Computed values

[LDA] orthorhombic SnPbO3 (space group Amm2), (001)-plane biaxial strain: -3.6%: a = 3.880 Å, b lattice parameter = 5.513 Å, unit-cell edge length c = 5.945 Å, theoretical density = 9.767 g/cc, nearest-neighbor distance averaged over all atoms = 2.058 Å, shortest center-to-vertex distance in the O coordination polyhedron = 1.959 Å [measured: unstrained SnPbO3 (phase not stated): density = 8.1 g/cm³]
[PBEsol] CaCu5-type LaNi5, at 8 GPa: a = 4.842 Å, unit-cell edge length c = 3.868 Å, theoretical density = 9.142 g/cc, nearest-neighbor distance averaged over all atoms = 2.455 Å, shortest center-to-vertex distance in the La coordination polyhedron = 2.795 Å, maximum first-shell La–neighbour separation r_max = 3.099 Å [measured: LaNi5 (CaCu5 type, P6/mmm) at ambient pressure: a = 5.014, c = 3.983 Å, density = 8.27 g/cm³ (calculated from unit cell)]